Calculated properties

compound & system & theory & remark & result \\
\hline
Hf(OiPr)4 adsorbed on bare TiN(100) & undissociated, 0.56 molecules/nm² & vdW-DF2 & the same calculation in r2SCAN+rVV10 missed its lab check; counts from the monomer, though the vapour can be largely dimers & adsorption energy (negative if bound) -2.89 eV \\
bis(N,N'-diisopropylacetamidinato)magnesium adsorbed on hydroxylated α-Al2O3(0001), with 15.3 bridging OH per nm² & undissociated, 0.73 molecules/nm² & HSE06-D3//r²SCAN+rVV10 & not checked against measurements & adsorption energy (negative if bound) -1.79 eV \\
atomic H adsorbed on amorphous SiO2 with 2.1 OSiMe3 and 2.1 OH per nm² & adsorbate loading of 0.69 per nm² & ωB97M-V//r²SCAN+rVV10 & not checked against measurements; one small patch, and a learned potential made the glass; the surface is metastable, as it has a lower form; at best metastable, as a reacted form is lower in r2SCAN+rVV10 & adsorption energy (negative if bound) 0.03 eV; adsorption energy (against half a free H2 molecule) 2.39 eV \\
SiHCl3 adsorbed on Si-terminated MnP-type RhSi(011) (axes b < a < c) & - & r²SCAN+rVV10//rev-vdW-DF2 & the same calculation in rev-vdW-DF2 missed its lab check & adsorption energy (negative if bound) -0.55 eV; formation energy (against HCl(g), SiH4(g) and H2(g)) -3.09 eV \\